DD-PBE0 on HSE06 geometries gives a manganese dopant on a gallium site in wurtzite GaN (charge +2, spin 1, about C3v symmetry, nucleus: Ga with 4 N at 1.94 to 1.96 Å, 5.53 Å from the atom with the most spin, mean of 6 alike) an e²qQ/h for ⁶⁹Ga of 4.96 MHz and a N↑ − N↓ in the atom's Voronoi cell of 0.000 electrons.